First-principles data

Task: estimate the DFT (LDA) result for YCoIn [No. 12].
Answer: density of states within about 0.2 eV of the Fermi level 0.918 states/eV per atom

Q: What does r2SCAN0 give for C2F6Se [P21/m] (at 1.5 GPa)?
A: The calculated smallest direct gap is 5.395 eV.